Relaxed structures from a DFT study of Ge on Si's site at the Si core of the Frank partial of vacancy type in SiC (P63mc)

They can include metastable forms and reference structures, such as a clean host or a free molecule. Learned potentials proposed many of the starting structures, and made any amorphous part.

The defect in the dipole's cell (C360GeSi359, charge +2), relaxed in r2SCAN:
720
Lattice="15.9459 -19.0004 0.0069 16.0182 19.0004 0.1043 0 0 12.3107" pbc="T T T"
C 17.711 -11.625 0.037
C 15.939 -9.071 0.034
C 14.21 -6.493 0.034
Si 5.337 2.978 0.029
C 5.356 4.903 0.043
Si 21.26 -10.874 0.061
C 21.254 -8.993 0.061
Si 19.475 -8.429 0.055
Si 24.8 -8.044 0.069
C 19.487 -6.545 0.069
Si 15.995 -5.932 0.057
Si 21.241 -5.866 0.075
C 16.049 -4.062 0.086
C 21.259 -4.003 0.091
Si 12.583 -3.356 0.068
Si 17.811 -3.438 0.098
C 17.89 -1.565 0.135
C 12.735 -1.529 0.14
Si 16.156 -0.938 0.135
Si 21.361 -0.911 0.141
C 8.962 2.835 0.113
C 14.289 3.404 0.136
C 19.488 3.425 0.145
Si 10.732 3.738 0.129
Si 21.244 3.995 0.142
Si 16.032 4.056 0.134
C 10.679 5.591 0.106
Si 7.106 5.754 0.078
C 16.006 5.929 0.114
C 21.27 5.857 0.105
Si 12.456 6.37 0.109
Si 17.768 6.575 0.11
C 7.123 7.652 0.072
C 12.466 8.246 0.093
C 17.767 8.469 0.09
Si 10.66 8.677 0.085
Si 15.991 9.08 0.09
C 10.664 10.556 0.069
Si 11.04 -0.901 0.168
C 11.053 0.894 0.203
C 16.132 0.928 0.163
Si 14.399 1.545 0.162
Si 19.543 1.554 0.208
C 21.279 0.919 0.296
Si 9.251 1 0.275
C 8.037 -3.353 1.339
C 25.288 0.542 1.345
Si 7.994 -5.252 1.431
C 16.754 -16.741 1.522
C 13.225 -14.028 1.521
Si 15.018 -13.476 1.54
C 9.727 -11.096 1.519
Si 13.282 -10.821 1.543
C 7.947 -8.388 1.493
Si 11.522 -8.158 1.53
C 11.539 -6.278 1.535
C 6.178 -5.665 1.481
C 2.632 -2.885 1.475
Si 4.459 -2.292 1.463
Ge 24.279 -1.112 1.548
C 4.408 -0.326 1.514
Si 0.744 0.336 1.494
Si 27.192 0.556 1.495
Si 2.617 2.907 1.538
C 18.597 -14.181 1.563
Si 20.378 -13.485 1.586
C 15.039 -11.563 1.557
C 20.393 -11.572 1.595
Si 18.598 -10.981 1.581
C 18.599 -9.09 1.589
C 13.271 -8.932 1.552
C 23.926 -8.752 1.608
Si 16.832 -8.453 1.579
Si 22.12 -8.303 1.604
C 16.854 -6.567 1.595
C 22.122 -6.439 1.612
Si 18.619 -5.935 1.61
Si 13.358 -5.844 1.573
Si 23.867 -5.714 1.604
C 18.659 -4.064 1.633
C 13.424 -3.995 1.607
C 23.846 -3.894 1.6
Si 15.207 -3.424 1.627
Si 20.409 -3.404 1.638
Si 9.858 -3.054 1.556
Si 25.516 -3.025 1.598
C 29.108 -2.934 1.581
C 30.87 -0.301 1.578
Si 6.137 0.412 1.575
C 6.287 2.356 1.567
C 27.363 2.541 1.581
Si 29.175 3.041 1.603
Si 8.024 3.311 1.64
Si 23.87 3.809 1.581
C 8.016 5.208 1.625
C 23.925 5.655 1.592
Si 25.746 6.008 1.609
Si 9.773 6.093 1.64
Si 15.124 6.535 1.649
Si 20.411 6.513 1.641
C 9.794 7.972 1.627
Si 7.981 8.375 1.612
C 15.121 8.421 1.632
C 20.415 8.398 1.621
Si 23.991 8.722 1.606
Si 13.329 8.938 1.628
Si 18.655 9.083 1.625
C 13.32 10.838 1.611
C 18.645 10.986 1.611
Si 11.512 11.293 1.606
Si 22.207 11.416 1.603
Si 16.86 11.637 1.609
C 11.498 13.208 1.595
C 16.846 13.563 1.595
Si 13.217 14.086 1.59
Si 18.643 14.182 1.592
Si 14.963 16.758 1.579
C 15.305 -1.559 1.67
C 20.502 -1.543 1.677
C 10.017 -1.219 1.724
Si 13.586 -0.927 1.68
Si 18.746 -0.936 1.679
C 13.576 0.916 1.704
C 18.7 0.929 1.734
Si 11.841 1.492 1.729
Si 16.965 1.562 1.705
C 11.67 3.305 1.674
C 16.892 3.439 1.677
C 22.086 3.365 1.686
Si 13.41 3.984 1.671
Si 18.639 4.059 1.679
C 13.365 5.834 1.651
C 18.636 5.936 1.652
C 8.818 -0.166 1.857
Si 22.17 1.519 1.876
C 7.451 -0.674 2.173
Si 7.22 -2.538 2.823
Si 24.477 1.3 2.837
C 14.023 -16.685 3.037
Si 8.855 -7.864 3.029
C 8.853 -5.968 2.993
Si 5.327 -4.94 3.018
C 5.369 -2.965 2.989
C 1.675 -0.312 3.035
Si 15.844 -16.084 3.06
C 15.898 -14.163 3.079
Si 17.69 -13.537 3.1
Si 12.373 -13.291 3.06
C 17.711 -11.625 3.115
C 12.381 -11.381 3.078
Si 15.935 -10.961 3.102
Si 21.259 -10.874 3.139
Si 10.634 -10.572 3.061
C 15.939 -9.071 3.112
C 21.254 -8.993 3.139
C 10.606 -8.683 3.063
Si 14.184 -8.369 3.097
Si 19.475 -8.429 3.133
Si 24.8 -8.044 3.147
C 14.21 -6.493 3.112
C 19.487 -6.546 3.147
C 24.803 -6.175 3.143
Si 15.995 -5.932 3.135
Si 10.684 -5.596 3.069
Si 26.526 -5.279 3.145
C 10.743 -3.732 3.099
Si 12.583 -3.356 3.146
Si 22.993 -3.324 3.148
C 26.5 -3.35 3.14
Si 28.156 -2.334 3.114
C 28.05 -0.263 3.06
Si 3.479 0.339 3.056
Si 29.937 0.362 3.109
C 3.544 2.265 3.079
Si 5.337 2.978 3.107
C 24.691 3.112 3.105
Si 26.535 3.336 3.127
C 5.356 4.904 3.121
C 26.594 5.255 3.147
Si 23.068 6.334 3.141
C 23.073 8.208 3.144
C 10.664 10.556 3.147
C 21.307 10.855 3.145
Si 14.175 11.551 3.147
Si 19.543 11.594 3.146
C 14.149 13.494 3.132
C 19.54 13.524 3.132
Si 15.929 14.19 3.132
C 15.9 16.122 3.12
Si 17.717 16.757 3.122
Si 21.241 -5.866 3.154
C 16.049 -4.062 3.163
C 21.258 -4.004 3.171
Si 17.811 -3.438 3.176
C 17.89 -1.565 3.212
C 12.735 -1.529 3.218
C 23.134 -1.439 3.161
Si 11.04 -0.9 3.246
Si 16.156 -0.938 3.212
Si 21.357 -0.911 3.228
C 16.132 0.928 3.241
Si 14.399 1.545 3.239
C 8.962 2.835 3.191
C 14.289 3.404 3.213
C 19.488 3.425 3.223
Si 10.732 3.738 3.206
Si 21.244 3.995 3.22
Si 16.032 4.056 3.212
C 10.679 5.591 3.184
Si 7.106 5.754 3.156
C 16.006 5.929 3.191
C 21.27 5.856 3.183
Si 12.456 6.37 3.186
Si 17.768 6.575 3.188
C 7.123 7.652 3.15
C 12.466 8.246 3.171
C 17.767 8.469 3.168
Si 10.66 8.677 3.163
Si 21.32 8.96 3.156
Si 15.991 9.08 3.167
C 15.976 10.985 3.151
C 11.053 0.894 3.281
Si 19.542 1.555 3.285
C 21.276 0.919 3.373
Si 9.251 1 3.353
C 8.037 -3.353 4.417
C 25.25 0.464 4.427
Si 7.994 -5.252 4.509
Si 4.459 -2.292 4.54
C 16.753 -16.741 4.6
C 18.597 -14.181 4.641
C 13.222 -14.033 4.598
Si 15.015 -13.479 4.618
C 15.037 -11.565 4.635
C 9.727 -11.097 4.597
Si 13.281 -10.822 4.621
C 13.271 -8.933 4.63
C 7.947 -8.388 4.57
Si 11.522 -8.158 4.608
C 11.538 -6.278 4.612
C 6.178 -5.665 4.559
Si 9.858 -3.054 4.633
C 2.632 -2.885 4.553
Si 24.226 -1.104 4.632
C 4.408 -0.326 4.591
Si 0.743 0.336 4.571
Si 27.171 0.536 4.573
C 6.287 2.355 4.644
Si 2.617 2.907 4.616
Si 20.378 -13.485 4.664
C 20.392 -11.572 4.673
Si 18.598 -10.981 4.659
C 18.6 -9.089 4.667
C 23.926 -8.752 4.686
Si 16.832 -8.453 4.657
Si 22.121 -8.303 4.682
C 16.854 -6.567 4.673
C 22.123 -6.439 4.69
Si 18.619 -5.935 4.688
Si 13.358 -5.844 4.65
Si 23.871 -5.715 4.685
C 18.658 -4.064 4.711
C 13.424 -3.995 4.684
C 23.852 -3.898 4.683
Si 15.207 -3.424 4.705
Si 20.406 -3.403 4.717
Si 25.499 -2.979 4.678
C 29.108 -2.933 4.659
C 15.305 -1.559 4.747
C 30.87 -0.301 4.656
Si 6.137 0.412 4.654
C 27.352 2.526 4.658
Si 29.169 3.033 4.68
Si 8.024 3.311 4.718
Si 23.869 3.809 4.661
Si 13.41 3.984 4.749
C 8.016 5.207 4.703
C 23.925 5.654 4.671
C 13.365 5.833 4.728
C 18.636 5.936 4.73
Si 25.745 6.007 4.687
Si 9.773 6.093 4.718
Si 15.124 6.535 4.727
Si 20.411 6.513 4.719
C 9.794 7.972 4.704
Si 7.981 8.375 4.69
C 15.122 8.421 4.709
C 20.415 8.398 4.699
Si 23.991 8.721 4.684
Si 13.329 8.938 4.706
Si 18.655 9.083 4.703
C 13.32 10.837 4.689
C 18.645 10.986 4.688
Si 11.512 11.293 4.685
Si 22.207 11.416 4.681
Si 16.86 11.637 4.687
C 11.5 13.206 4.675
C 16.847 13.563 4.673
Si 13.218 14.086 4.668
Si 18.643 14.182 4.669
Si 14.963 16.758 4.657
C 20.495 -1.543 4.759
C 10.017 -1.219 4.802
Si 13.586 -0.927 4.757
Si 18.742 -0.936 4.759
C 13.576 0.917 4.782
C 18.699 0.929 4.812
Si 11.841 1.492 4.807
Si 16.965 1.563 4.782
C 11.67 3.305 4.752
C 16.892 3.439 4.754
C 22.086 3.365 4.764
Si 18.639 4.059 4.757
C 8.818 -0.166 4.935
Si 22.164 1.519 4.951
C 7.451 -0.674 5.251
Si 7.22 -2.538 5.901
Si 24.47 1.279 5.913
C 14.021 -16.687 6.114
Si 15.842 -16.085 6.137
Si 12.37 -13.295 6.138
Si 10.634 -10.573 6.139
C 10.606 -8.684 6.141
Si 8.856 -7.864 6.107
C 8.853 -5.968 6.071
Si 10.684 -5.596 6.147
Si 5.327 -4.94 6.096
C 5.369 -2.965 6.066
C 1.675 -0.312 6.112
C 28.047 -0.268 6.138
Si 3.479 0.338 6.134
C 15.897 -14.164 6.157
Si 17.689 -13.537 6.178
C 17.71 -11.626 6.192
C 12.38 -11.383 6.155
Si 15.935 -10.962 6.179
Si 21.26 -10.874 6.216
C 15.939 -9.071 6.19
C 21.255 -8.993 6.217
Si 14.183 -8.369 6.175
Si 19.475 -8.428 6.211
Si 24.801 -8.044 6.225
C 14.21 -6.494 6.19
C 19.488 -6.544 6.225
C 24.805 -6.177 6.222
Si 15.995 -5.932 6.213
Si 21.243 -5.864 6.231
Si 26.524 -5.272 6.219
C 16.048 -4.062 6.241
C 21.261 -3.999 6.248
C 10.743 -3.732 6.177
Si 12.583 -3.356 6.223
Si 22.998 -3.318 6.218
C 26.497 -3.343 6.213
Si 28.153 -2.334 6.192
C 23.16 -1.422 6.198
Si 29.934 0.36 6.186
C 3.544 2.264 6.156
Si 5.337 2.978 6.185
C 24.688 3.097 6.178
Si 26.531 3.329 6.204
C 5.356 4.903 6.199
C 26.592 5.25 6.224
Si 7.106 5.753 6.234
Si 23.067 6.333 6.219
C 7.122 7.652 6.228
C 12.466 8.246 6.248
C 23.072 8.208 6.222
C 17.767 8.469 6.245
Si 10.66 8.677 6.241
Si 21.32 8.96 6.234
Si 15.991 9.08 6.245
C 10.664 10.555 6.225
C 21.307 10.855 6.222
C 15.976 10.985 6.229
Si 14.175 11.551 6.225
Si 19.543 11.594 6.224
C 14.15 13.494 6.21
C 19.54 13.524 6.21
Si 15.929 14.19 6.209
C 15.9 16.122 6.198
Si 17.717 16.757 6.2
Si 17.811 -3.438 6.254
C 17.888 -1.565 6.291
C 12.735 -1.529 6.295
Si 11.039 -0.9 6.323
Si 16.154 -0.938 6.29
Si 21.365 -0.912 6.302
C 16.131 0.928 6.319
Si 14.399 1.545 6.317
C 8.962 2.835 6.268
C 14.289 3.404 6.291
C 19.487 3.425 6.3
Si 10.732 3.738 6.284
Si 21.243 3.994 6.297
Si 16.031 4.056 6.29
C 10.679 5.591 6.261
C 16.005 5.929 6.269
C 21.269 5.856 6.26
Si 12.456 6.37 6.264
Si 17.768 6.575 6.265
C 11.053 0.894 6.358
Si 9.251 1 6.43
Si 19.541 1.554 6.363
C 21.276 0.918 6.451
C 8.037 -3.353 7.494
C 25.252 0.464 7.507
C 7.947 -8.388 7.648
C 6.178 -5.665 7.637
Si 7.994 -5.252 7.587
C 2.632 -2.885 7.63
Si 4.459 -2.292 7.618
Si 0.743 0.336 7.649
C 16.753 -16.741 7.677
C 18.596 -14.181 7.718
C 13.221 -14.034 7.676
Si 15.015 -13.48 7.695
Si 20.377 -13.485 7.741
C 15.037 -11.565 7.713
C 9.726 -11.098 7.674
Si 18.598 -10.981 7.736
Si 13.281 -10.823 7.698
C 18.6 -9.089 7.744
C 13.271 -8.933 7.707
Si 16.832 -8.453 7.734
Si 11.522 -8.158 7.685
C 11.538 -6.278 7.69
Si 13.358 -5.844 7.728
Si 9.858 -3.054 7.711
C 29.108 -2.934 7.736
Si 24.232 -1.105 7.698
C 4.408 -0.326 7.669
C 30.869 -0.302 7.733
Si 6.137 0.412 7.73
Si 27.172 0.534 7.651
C 6.287 2.356 7.722
C 27.352 2.524 7.736
Si 2.617 2.907 7.694
Si 23.868 3.804 7.736
C 23.925 5.651 7.747
Si 13.217 14.086 7.746
Si 18.643 14.182 7.747
Si 14.962 16.757 7.735
C 20.392 -11.572 7.75
C 23.926 -8.752 7.763
Si 22.121 -8.302 7.759
C 16.854 -6.567 7.751
C 22.124 -6.438 7.768
Si 18.619 -5.935 7.765
Si 23.871 -5.713 7.76
C 18.659 -4.063 7.788
C 13.423 -3.995 7.762
C 23.852 -3.894 7.756
Si 15.207 -3.424 7.783
Si 20.407 -3.403 7.793
Si 25.502 -2.978 7.753
C 15.304 -1.559 7.825
C 20.5 -1.543 7.833
Si 13.585 -0.927 7.835
Si 18.744 -0.936 7.835
Si 29.168 3.032 7.758
Si 8.024 3.311 7.795
C 11.67 3.305 7.829
C 16.892 3.439 7.832
C 22.084 3.364 7.841
Si 13.41 3.984 7.826
Si 18.639 4.059 7.835
C 8.016 5.207 7.781
C 13.365 5.833 7.806
C 18.636 5.935 7.808
Si 25.745 6.005 7.764
Si 9.773 6.093 7.795
Si 15.124 6.535 7.805
Si 20.41 6.513 7.796
C 9.794 7.972 7.782
Si 7.981 8.374 7.767
C 15.121 8.422 7.787
C 20.415 8.398 7.776
Si 23.991 8.722 7.761
Si 13.329 8.939 7.784
Si 18.654 9.083 7.781
C 13.32 10.838 7.766
C 18.645 10.986 7.766
Si 11.512 11.294 7.761
Si 22.207 11.416 7.759
Si 16.86 11.637 7.765
C 11.499 13.209 7.751
C 16.847 13.563 7.75
C 10.017 -1.219 7.88
C 13.575 0.917 7.86
C 18.7 0.929 7.89
Si 11.841 1.492 7.885
Si 16.965 1.562 7.86
C 8.818 -0.166 8.012
Si 22.164 1.519 8.029
C 7.45 -0.674 8.328
Si 7.22 -2.538 8.978
Si 24.47 1.279 8.99
C 8.853 -5.968 9.148
C 5.369 -2.965 9.144
C 14.021 -16.687 9.192
Si 15.843 -16.085 9.215
C 15.897 -14.164 9.235
Si 12.37 -13.295 9.216
C 12.38 -11.383 9.233
Si 10.634 -10.573 9.216
C 10.606 -8.684 9.218
Si 8.855 -7.864 9.185
Si 10.684 -5.596 9.225
Si 5.327 -4.94 9.174
C 1.675 -0.312 9.19
C 28.048 -0.268 9.216
Si 3.479 0.339 9.211
C 3.544 2.265 9.234
Si 17.689 -13.537 9.255
C 17.71 -11.626 9.27
Si 15.935 -10.962 9.256
Si 21.26 -10.873 9.294
C 15.939 -9.071 9.267
C 21.255 -8.993 9.294
Si 14.183 -8.369 9.252
Si 19.475 -8.428 9.288
Si 24.801 -8.044 9.301
C 14.21 -6.494 9.267
C 19.488 -6.544 9.302
C 24.805 -6.177 9.297
Si 15.995 -5.932 9.29
Si 21.243 -5.864 9.308
Si 26.524 -5.272 9.295
C 16.048 -4.062 9.318
C 21.262 -3.999 9.325
C 10.743 -3.732 9.255
Si 12.583 -3.356 9.301
Si 17.811 -3.438 9.331
Si 22.999 -3.318 9.291
C 26.497 -3.343 9.29
Si 28.154 -2.335 9.27
C 23.16 -1.422 9.26
Si 29.935 0.36 9.264
C 8.962 2.835 9.346
Si 5.337 2.978 9.262
C 24.687 3.098 9.255
Si 26.531 3.328 9.281
C 5.356 4.903 9.276
C 26.592 5.25 9.302
C 10.679 5.591 9.339
Si 7.106 5.754 9.311
C 16.005 5.929 9.347
C 21.269 5.856 9.338
Si 23.067 6.334 9.295
Si 12.456 6.37 9.342
Si 17.768 6.575 9.343
C 7.123 7.652 9.305
C 12.466 8.246 9.326
C 23.072 8.208 9.299
C 17.767 8.469 9.323
Si 10.66 8.677 9.318
Si 21.319 8.96 9.311
Si 15.991 9.08 9.323
C 10.664 10.555 9.302
C 21.307 10.855 9.3
C 15.976 10.985 9.306
Si 14.175 11.551 9.302
Si 19.543 11.594 9.302
C 14.15 13.494 9.287
C 19.54 13.524 9.287
Si 15.929 14.19 9.287
C 15.9 16.122 9.275
Si 17.717 16.757 9.278
C 17.888 -1.565 9.367
C 12.735 -1.529 9.373
Si 11.039 -0.9 9.401
Si 16.154 -0.938 9.367
Si 21.366 -0.912 9.378
C 11.053 0.894 9.436
C 16.131 0.928 9.396
Si 14.399 1.545 9.395
Si 19.542 1.553 9.441
C 14.289 3.404 9.369
C 19.488 3.425 9.378
Si 10.732 3.738 9.362
Si 21.243 3.995 9.375
Si 16.032 4.056 9.367
C 21.278 0.918 9.529
Si 9.251 1 9.508
C 8.037 -3.353 10.572
C 25.252 0.464 10.584
C 7.947 -8.388 10.726
C 6.178 -5.665 10.714
Si 7.994 -5.252 10.665
C 2.632 -2.885 10.708
Si 4.459 -2.292 10.696
C 4.408 -0.326 10.747
Si 0.744 0.336 10.726
Si 27.174 0.535 10.729
C 16.754 -16.741 10.755
C 18.597 -14.181 10.796
C 13.222 -14.033 10.754
Si 15.015 -13.479 10.773
Si 20.378 -13.485 10.819
C 15.037 -11.565 10.79
C 20.393 -11.572 10.828
C 9.727 -11.097 10.752
Si 18.598 -10.981 10.814
Si 13.281 -10.822 10.776
C 18.6 -9.089 10.822
C 13.271 -8.933 10.784
C 23.926 -8.752 10.84
Si 16.832 -8.453 10.812
Si 22.121 -8.303 10.836
Si 11.522 -8.158 10.763
C 16.854 -6.567 10.828
C 22.123 -6.438 10.845
C 11.538 -6.278 10.767
Si 18.619 -5.935 10.842
Si 13.358 -5.844 10.805
Si 23.871 -5.715 10.835
C 13.424 -3.995 10.84
C 23.852 -3.898 10.829
Si 9.858 -3.054 10.789
Si 25.499 -2.979 10.829
C 29.108 -2.933 10.814
Si 24.226 -1.104 10.765
C 30.871 -0.301 10.811
Si 6.137 0.412 10.809
C 6.287 2.355 10.8
C 27.352 2.525 10.814
Si 2.617 2.907 10.771
Si 29.169 3.033 10.836
Si 23.868 3.81 10.811
C 23.924 5.655 10.823
Si 25.745 6.007 10.841
Si 7.981 8.375 10.845
Si 23.99 8.721 10.839
C 13.32 10.837 10.844
C 18.645 10.986 10.844
Si 11.512 11.293 10.838
Si 22.206 11.416 10.836
Si 16.86 11.637 10.842
C 11.5 13.206 10.826
C 16.847 13.563 10.828
Si 13.218 14.086 10.823
Si 18.643 14.182 10.825
Si 14.963 16.757 10.812
C 18.658 -4.064 10.865
Si 15.207 -3.424 10.86
Si 20.406 -3.403 10.87
C 15.305 -1.559 10.903
C 20.496 -1.543 10.907
Si 13.586 -0.927 10.913
Si 18.743 -0.936 10.911
C 13.575 0.917 10.937
Si 16.965 1.563 10.938
Si 8.024 3.311 10.873
C 11.67 3.305 10.907
C 16.892 3.439 10.91
C 22.085 3.365 10.919
Si 13.41 3.984 10.904
Si 18.639 4.059 10.912
C 8.016 5.207 10.858
C 13.365 5.833 10.884
C 18.636 5.935 10.885
Si 9.773 6.093 10.873
Si 15.124 6.535 10.882
Si 20.411 6.513 10.874
C 9.794 7.972 10.859
C 15.122 8.421 10.865
C 20.415 8.398 10.854
Si 13.329 8.938 10.861
Si 18.655 9.083 10.858
C 10.016 -1.219 10.957
C 18.7 0.929 10.968
Si 11.841 1.492 10.962
C 8.818 -0.166 11.09
Si 22.168 1.52 11.108
C 7.451 -0.674 11.406
Si 7.22 -2.538 12.056
Si 24.483 1.296 12.063
C 8.853 -5.968 12.226
C 5.369 -2.965 12.221
C 14.023 -16.685 12.27
Si 15.844 -16.084 12.292
C 15.899 -14.163 12.312
Si 17.69 -13.537 12.333
Si 12.372 -13.291 12.293
C 12.381 -11.381 12.311
Si 15.935 -10.961 12.334
Si 10.634 -10.572 12.294
C 10.606 -8.683 12.296
Si 14.184 -8.369 12.33
Si 8.855 -7.864 12.262
Si 10.684 -5.596 12.302
Si 5.327 -4.94 12.251
C 10.743 -3.732 12.332
Si 28.156 -2.334 12.348
C 23.137 -1.435 12.301
C 1.675 -0.312 12.268
C 28.052 -0.265 12.294
Si 3.479 0.339 12.289
Si 29.938 0.361 12.341
C 3.544 2.265 12.312
C 24.69 3.112 12.328
C 24.803 -6.175 12.376
Si 26.526 -5.279 12.37
Si 22.994 -3.322 12.361
C 26.5 -3.349 12.363
Si 26.534 3.336 12.359
C 26.594 5.255 12.379
Si 23.068 6.334 12.373
C 23.073 8.208 12.377
Si 21.32 8.96 12.389
C 21.307 10.855 12.378
C 15.976 10.985 12.384
Si 14.175 11.551 12.38
Si 19.543 11.594 12.379
C 14.149 13.494 12.365
C 19.54 13.524 12.365
Si 15.929 14.19 12.365
C 15.9 16.122 12.353
Si 17.717 16.757 12.355
